Compound & Symmetry & System & Theory & Work function Φ [eV] & experiment \\
\hline
(031) orthorhombic Dy3Ag6Sn5 surface & Immm & - & r²SCAN+rVV10 & 3.9 & - \\
(10-12) hexagonal CaLaIn surface & P63/mmc & - & r²SCAN & 3.2 & - \\
Ti3Se4 & P63/m & (21-30) surface & r²SCAN & 4.8 & - \\
(101) tetragonal Zr3Zn surface & I4/mmm & - & PBEsol & 3.9 & - \\
(310) tetragonal Y2Ru surface & I4/mcm & - & r²SCAN & 2.9 & - \\
Ti2CuSi2 & C2/m & (10-1) surface & r²SCAN & 3.9 & - \\
(110) orthorhombic Fe2CoSn3 surface & Cmmm & - & r²SCAN & 4.3 & - \\
(10-17) rhombohedral CaGdO2 surface & R-3m & - & r²SCAN+rVV10 & 3.3 & - \\
(20-3) tetragonal BaTl8 surface & I4/mmm & - & r²SCAN+rVV10 & 3.4 & - \\
(001) monoclinic TiTaC surface & C2/m & - & r²SCAN & 4.1 & - \\
(10-10) zeta-Cu10Sn3 surface & P63/m & - & r²SCAN & 4.7 & - \\
(112) orthorhombic TiIrSi surface & Pnma & - & r²SCAN & 4.6 & - \\
(001) monoclinic La2Mn2Si2N surface & C2/m & - & r²SCAN & 3.0 & - \\
(010) orthorhombic VCr2C surface & Cmcm & spin polarisation off & r²SCAN & 4.5 & - \\
(001) orthorhombic Pd9Si2 surface & Pnma & - & r²SCAN & 4.6 & - \\
Y3Cu2Al7 & R-3m & (10-11) surface & r²SCAN & 3.3 & - \\
(211) β-iron monoboride surface & Pnma & - & r²SCAN & 4.8 & FeB (Pnma): work function = 3.6 eV \\
(103) tetragonal Fe2Co surface & I4/mmm & - & r²SCAN & 4.9 & - \\
(310) orthorhombic Hf6Zr3N surface & Cmc21 & - & r²SCAN+rVV10 & 3.4 & - \\
Zr2TcAl & P4/mmm & (102) surface & r²SCAN & 4.1 & - \\
(211) tetragonal KSnTe2 surface & I4/mcm & - & r²SCAN & 3.8 & - \\
(31-1) monoclinic Hg5Se surface & C2/m & - & r²SCAN+rVV10 & 4.5 & - \\
TaMnB3 & Cmcm & (131) surface, no spin & r²SCAN & 4.7 & - \\
(211) tetragonal TiMo7 surface & P4/mmm & - & r²SCAN & 3.8 & - \\
(131) orthorhombic FePd5 surface & Cmmm & - & r²SCAN & 5.0 & - \\
(211) cubic Mo3Al2C surface & P4132 & - & LDA & 4.3 & - \\
Sc2AlSi2 & P4/mbm & (210) surface & r²SCAN & 4.4 & - \\
(023) orthorhombic Mg3RhSn surface & Cmcm & - & r²SCAN & 3.5 & - \\
(001) orthorhombic NbPd2Pt surface & Pmmn & - & r²SCAN & 4.8 & - \\
(001) tetragonal Nb3Cu2 surface & I4/mmm & - & r²SCAN & 4.6 & - \\
(111) cubic ZrZn surface & Pm-3m & - & r²SCAN & 3.9 & - \\
Nb5Ge3C & P63/mcm & (10-12) surface & r²SCAN & 4.0 & - \\